## Cs2Pd3S4 (Fmmm)
r2SCAN+rVV10 results
magnetization M: 0.00 Bohr magnetons per atom

## SiAsH (Cmc21)
r2SCAN+rVV10 results
calculated electronic band gap: 2.45 eV